DFT results

At the DFT-PBEsol level, randomly placed Ag atoms on W sites in W in Im-3m (3.0 per 100 lattice sites) shows a closest Ag···Ag contact of 2.69 Å, a closest Ag···W contact of 2.73 Å and a closest W···W contact of 2.64 Å.